First-principles data

[r²SCAN] (011̄1)-oriented RbK₂SmV₂O₈ surface (P3̄m1): E_surf = 0.6 J m-2
[r²SCAN] (202̄5)-oriented Fe₆Co surface (R3̄m): E_surf = 2.8 J m-2